Within r²SCAN+rVV10, a (10-11)-oriented KPt6TlB2 surface (space group P6/mmm, #191) is found to have a work function of 3.29 eV.
Within r2SCAN, the (021) surface of Pd2PtCu (space group Cmmm) is found to have a work function of 5.25 eV.